First-principles data

| compound | symmetry | system | method | remark | calculated band-gap energy [eV] |
|---|---|---|---|---|---|
| monoclinic C2H8N4O3 | P21/c | - | DSH | - | 9.4 |
| monoclinic YCd2SrTe4 | P2/m | - | r2SCAN meta-GGA | - | 0.0 |
| orthorhombic SnSc4Se3 | Cmmm | keeping the Sc4GeSe3 lattice | MVS | - | 0.0 |
| C6H2Cl2N2O | P212121 | on the lattice of C6H2Br2N2O | TASK | - | 2.5 |
| triclinic C8H7ClO2Ru | P-1 | (001)-plane biaxial strain: +3%, cell clamped out of plane | rVV10 | - | 2.5 |
| WMoS3Te | - | sheet, +3.2% biaxial strain in its plane | GLLB-SC | - | 1.1 |
| trigonal Cd5MgS4Te2 | P3m1 | - | HSE06 hybrid DFT | - | 0.8 |
| C5H6N2O5 | P-1 | - | r2SCAN+D3(BJ) | - | 2.8 |
| In7AsSb6 | I-4m2 | - | HISS+SOC | - | 0.2 |
| monoclinic SnSrCs2GeTe4 | Cm | - | evGW0@r2SCAN | - | 1.6 |
| tetragonal CuF2 | P42/mnm | - | HSE06 hybrid DFT | not the ground state | 3.9 |
| tetragonal Cu2AgSc2 | I4/mmm | - | HSE06 hybrid DFT | - | 0.0 |